{"compound": "Ga3Al2P3Sb2", "space_group": "R3m", "method": "HSEsol", "calculated E_gap [eV]": 0.3}
{"compound": "Co3Cu", "space_group": "I4/mmm, no. 139", "method": "HSE", "calculated E_gap [eV]": 0.0}
{"compound": "C3Si3Sn2", "space_group": "R3m, no. 160", "method": "HSE", "calculated E_gap [eV]": 0.0}
{"compound": "CuHfTi", "space_group": "P4/mmm, no. 123", "method": "HSE12+SOC", "calculated E_gap [eV]": 0.0}
{"compound": "Cd2Ga2O5", "space_group": "R3m", "method": "HSE12", "calculated E_gap [eV]": 1.9}
{"compound": "AgCo4Nb", "space_group": "F-43m, no. 216", "method": "HSEsol", "calculated E_gap [eV]": 0.0}
{"compound": "rhombohedral CdO3Sn", "method": "HSE", "calculated E_gap [eV]": 2.8, "experiment": "band gap 3.07 eV (ilmenite)"}
{"compound": "F6KLaSr", "space_group": "P3, no. 143", "method": "RS-DDH", "calculated E_gap [eV]": 11.8}
{"compound": "Al3Ga2InN6", "space_group": "P3m1, no. 156", "method": "GGA-PBEsol", "calculated E_gap [eV]": 1.3}
{"compound": "Br2CsFSn", "space_group": "P21/m, no. 11", "system": "at 1.5 GPa", "method": "GGA-PBEsol", "calculated E_gap [eV]": 2.7}
{"compound": "AsCdLi", "space_group": "P63mc, no. 186", "method": "HSE12", "calculated E_gap [eV]": 0.7}
{"compound": "Hg2MgMn2Te5", "space_group": "Imm2, no. 44", "method": "r²SCAN50", "remark": "not the ground state", "calculated E_gap [eV]": 3.4}
{"compound": "MoTa2W2", "space_group": "I4mm, no. 107", "method": "HSE", "calculated E_gap [eV]": 0.0}
{"compound": "Hf2TiN2", "space_group": "C2/m", "method": "HSE", "calculated E_gap [eV]": 0.0}
{"compound": "Cs2Mg2O7Si2", "space_group": "P-31m, no. 162", "method": "LAK", "calculated E_gap [eV]": 5.3}
{"compound": "BaCaCdSb2", "space_group": "Cmc21", "method": "GW (G0W0@r²SCAN)", "calculated E_gap [eV]": 1.0}
{"compound": "Al2Ga2P3As", "space_group": "P3m1", "method": "HSE", "calculated E_gap [eV]": 2.2}
{"compound": "In5AlP4Bi2", "space_group": "P3m1", "method": "v2-sregTM", "calculated E_gap [eV]": 0.0}
{"compound": "AlAsPTl", "space_group": "R3m, no. 160", "system": "on the lattice of InAlPAs", "method": "AM05", "calculated E_gap [eV]": 0.2}
{"compound": "Ba3PbSn2O9", "space_group": "P-3m1", "method": "HSE", "calculated E_gap [eV]": 1.5}
{"compound": "Ba2PdAuP2", "space_group": "P-6m2", "system": "at 6 GPa", "method": "MS-PBEl", "calculated E_gap [eV]": 0.0}
{"compound": "F2O6P2Te", "space_group": "P-3, no. 147", "method": "r²SCANh", "calculated E_gap [eV]": 5.0}
{"compound": "α-CF4", "space_group": "C2/c, no. 15", "method": "r²SCAN+D4", "calculated E_gap [eV]": 10.5}
{"compound": "Ge2MgO8Zn3", "space_group": "R-3m, no. 166", "method": "HLE16", "calculated E_gap [eV]": 3.1}
{"compound": "ZrNbWAl9", "space_group": "Fmm2", "method": "HSE", "calculated E_gap [eV]": 0.0}
{"compound": "fluorite-type CoSi2", "space_group": "Fm-3m, no. 225", "system": "+2% biaxial strain in the (001) plane", "method": "OFR2", "calculated E_gap [eV]": 0.0}
{"compound": "ordered MgSe0.4Te0.6", "space_group": "I-4m2, no. 119", "system": "+1.6% uniaxial strain along [001]", "method": "HSEsol", "calculated E_gap [eV]": 2.9}
{"compound": "AsF6Tl", "space_group": "R-3m, no. 166", "method": "HSE", "calculated E_gap [eV]": 6.2}
{"compound": "CoNiPt2", "space_group": "P2/m, no. 10", "method": "DFT-LDA", "calculated E_gap [eV]": 0.0}
{"compound": "AsRbS2", "space_group": "Cc, no. 9", "system": "-1% biaxial strain in the (010) plane", "method": "HSE", "calculated E_gap [eV]": 2.8}
{"compound": "NiTa", "space_group": "Cmcm, no. 63", "method": "GGA-PBEsol", "calculated E_gap [eV]": 0.0}
{"compound": "CsInO8W2", "space_group": "P-3m1, no. 164", "system": "-3% biaxial strain in the (10-10) plane", "method": "r²SCAN", "calculated E_gap [eV]": 5.1}